Computed values

SiH(NMe2)3 adsorbed on bare Ru(0001), coverage 0.99 per nm², intact
functional: rev-vdW-DF2
remark: at best metastable, as a reacted form is lower in r2SCAN+rVV10
shortest N-Ru bond length between adsorbate and surface: 2.25 angstrom